Computed values

When AgCu2Ru3 (space group No. 156) is calculated with r2SCAN+rVV10, the D(E) averaged from about 0.2 eV below to about 0.2 eV above EF is 0.862 states/eV per atom, the spin polarization near the Fermi level is -3.64 % and the largest local spin magnetic moment μ_spin is 1.044 Bohr magnetons.
We ran GGA-PBEsol on BiTa2K3O9 (space group No. 164) and found that its E_form is -2.21 eV per atom.
When Fe2BaSbAs (space group No. 107) (on the lattice of BaMn2SbAs) is calculated with PET-OMat-S (machine-learned potential), the wavenumber of the lowest-lying optical phonon at the Brillouin zone centre (negative if imaginary) is 74.79 cm⁻¹.
We ran MACE-MPA-0 (machine-learned potential) on Ag4O3 (space group No. 141) and found that its wavenumber of the lowest-lying optical phonon at the Brillouin zone centre (negative if imaginary) is 13.70 cm⁻¹.
When IrTaSi (space group No. 216) (-1.5% uniaxial strain along [111]) is calculated with GGA-PBEsol (remark: without LO-TO splitting), the maximum zone-center phonon frequency (no LO-TO splitting) is 301 cm⁻¹.
We ran r²SCAN on Ni5GeGa (space group No. 123) and found that its D(E) averaged from about 0.2 eV below to about 0.2 eV above EF is 0.902 states/eV per atom.
We ran HSE12+SOC on Ga3NiMg2 (space group No. 25) (on the lattice of Mg2PdGa3) (remark: doubtful: the k-mesh, or the interpolation on it, may be too coarse) and found that its D(E) averaged from about 0.2 eV below to about 0.2 eV above EF is 0.312 states/eV per atom.
We ran GGA-PBEsol on Cd3BeTe3S (space group No. 8) and found that its mean atomic volume is 28.1 Å³/atom.
When ScPOTeSe2 (space group P1) is calculated with r²SCAN, the electron effective mass m* is 1.00 m0.
When Li2Au2YCa (space group No. 8) is calculated with r²SCAN, the D(E) averaged from about 0.4 eV below to about 0.4 eV above EF is 0.567 states/eV per atom, the ω_max(Γ) of the simulation cell is 389.2 cm⁻¹ and the E_mix (ref. CaAuLi and YAuLi, both Imm2) is -7.806 meV/atom.
When Sr4TeSe3 (space group No. 123) is calculated with r²SCAN, the D_calc is 4.544 g/cm3, the mean nearest-neighbour distance is 3.136 Å, the cell parameter a is 4.525 Å, the cell length c is 12.76 Å and the average of the 6 shortest interatomic distances from the Te site is 3.232 Å.
When AlYLaZn (space group No. 216) is calculated with r²SCAN, the bulk resistivity at room temperature is 54.5 μΩ cm.
We ran PET-OMat-S (machine-learned potential) on Al3AsSb2 (space group P3m1) (at 0.5 GPa) and found that its mean atomic volume is 27.7 Å³/atom.
When anatase-type zirconium oxide (space group No. 141) (+2.4% biaxial strain in the (110) plane) is calculated with CAM-B3LYP, the calculated VBM–CBM gap is 8.78 eV. In the lab, unstrained ZrO2 (phase not stated) shows a band gap of 5.8 eV (indirect).
We ran HSE on Pt4RuFe (space group No. 65) and found that its calculated VBM–CBM gap is 0.00 eV.
We ran GGA-PBEsol on AgSr4 (space group No. 221) (remark: doubtful) and found that its D(E) averaged from about 0.2 eV below to about 0.2 eV above EF is 0.978 states/eV per atom.